Calculated properties

At the rev-vdW-DF2//r²SCAN+rVV10 level, the reaction HfI4 → HfI3* + I* at a full inhibitor layer of aniline (bound by aniline → C6H6N* + ½ H2; 1.9 per nm²), less one molecule per cell, on bare Ru(0001) surface (cell footprint 1.57 nm²) (remark: not checked against measurements; other bonds change too) shows an energy of the transition state with respect to the separated reactants of -4.56 eV, an activation energy from the adsorbed state of 0.07 eV, a TS energy on the inhibited surface relative to that on the uninhibited surface, each at its best site of 0.38 eV and an energy change of reaction from isolated reactants to adsorbed products of -4.65 eV.
At the rev-vdW-DF2//r²SCAN+rVV10 level, the reaction AcOH → OAc* + H* (by O-H scission, opening one of the surface's Si-O bonds; AcOH = acetic acid) on methylated amorphous SiO2 with 2.8 Si-CH3/nm² and 1.4 OH/nm² (model of SiOCH) (cell footprint 1.45 nm²) (remark: r2SCAN+rVV10 missed its lab check on barriers; one patch of a glass that a learned potential made; the slab may have a lower form) shows an energy of the transition state with respect to the separated reactants of 0.86 eV.
At the rev-vdW-DF2//r²SCAN+rVV10 level, the reaction Mo(NtBu)2(NMe2)2 → Mo(NtBu)(NMe2)2* + NtBu* (Mo(NtBu)2(NMe2)2 = bis(tert-butylimido)bis(dimethylamido)molybdenum) at a full inhibitor layer of ethanol (bound by EtOH → C2H5O* + ½ H2; 6.7 per nm²) on bare W(110) surface (cell footprint 1.48 nm²) (remark: not checked against measurements; a structure isn't fully relaxed; from a constrained structure, not a true saddle; its electronic state is in doubt; the inhibitors move aside, over an unknown barrier) shows an energy of the transition state with respect to the separated reactants of 7.17 eV, an activation energy from the adsorbed state of 7.88 eV and a TS energy on the inhibited surface relative to that on the uninhibited surface, each at its best site of 11.62 eV.
At the rev-vdW-DF2//r²SCAN+rVV10 level, the reaction O-H* + Ru(tmm)(CO)3 → O-Ru(CO)3(tmm·H)* (Ru(tmm)(CO)3 = tricarbonyl(trimethylenemethane)ruthenium) at a full inhibitor layer of acetic acid (bound by AcOH + OH* → C2H3O2* + H2O; 5.4 per nm²), less one molecule per cell, on amorphous Al2O3 with 7.2 OH per nm² (1.11 nm² cell) (remark: not checked against measurements; one patch of a glass that a learned potential made; the reference layer relaxed to a lower form; the slab has a lower form) shows an energy of the transition state with respect to the separated reactants of 1.52 eV, an activation energy from the adsorbed state of 2.01 eV, a TS energy on the inhibited surface relative to that on the uninhibited surface, each at its best site of 0.83 eV and an energy change of reaction from isolated reactants to adsorbed products of 1.14 eV.